## Te2BiAsCl2 [Cm]
PET-MAD-S 1.6+D3(BJ) (machine-learned potential) results
bulk modulus B: 21 GPa

## RuAsTe [P21/c], (001) face, 11.7 Å film
HSE06 results
remark: doubtful: it includes the strain energy of another functional's geometry
surface formation energy: 1.2 J m-2

## Zn4YCa [Immm]
r2SCAN results
D(E) averaged from about 0.4 eV below to about 0.4 eV above EF: 0.565 states/eV per atom

## In2Ga3P2Sb3 [Cm], (010) surface, 8.5 Å film
PBEsol+D3(BJ) results
CBM depth below vacuum: 3.8 eV

## Zn5S3Se2 [Immm]
MS-B86bl results
D(E) averaged from about 0.4 eV below to about 0.4 eV above EF: 0.214 states/eV per atom

## InIr4Y5 [P4/mmm]
PET-OMAD-S (machine-learned potential) results
E_f: -0.7 eV per atom

## FeRb2H4 [I4/mmm]
LDA results
remark: doubtful: it includes the strain energy of another functional's geometry
E_f: 0.0 eV per atom

## ordered PbSe0.25Te0.75 [Pm]
r2SCAN results
a-axis lattice constant: 7.740 Å
length of lattice vector b: 4.467 Å
c-axis length: 8.040 Å

## Rh2BaSb [R-3m], (11-20) face, 4.5 Å film
PBEsol results
surface formation energy: 1.1 J m-2

## TaLaBa2O6 [R-3], Hf-on-La substitution, 1 in 4
r²SCAN+rVV10 results
remark: doubtful: it includes the strain energy of another functional's geometry
substitution energy: 0.8 eV

## VTi2WC4 [R3m], (11-20) face, 7.5 Å film
r2SCAN results
theoretical band gap: 0.0 eV

## VMg2O4 [Fd-3m], Sc-on-vanadium substitution, 1 in 4
PBEsol results
a-axis lattice constant: 8.391 Å
average distance from the dopant site to its 4 nearest neighbors: 1.976 Å
atomic volume change ΔΩ/Ω0: 2.311 %

## ordered CdI0.25Br1.75 [Pm]
r²SCAN+D3(BJ) results
average electron effective mass: 0.29 m0

## Zn2BaSi2 [I4/mmm], (100) face, 4.4 Å film
HISS+SOC results
theoretical band gap: 0.0 eV

## ZnCd5S4Se2 [Pmm2], Hg-on-Cd substitution (next to 2 S and 2 Se), 1 in 20
mBEEF results
remark: doubtful: it includes the strain energy of another functional's geometry
substitution energy: 1.1 eV

## CuTiHf [P4/mmm]
PBEsol results
lowest zone-center optical phonon frequency (negative if imaginary): 72.24 1/cm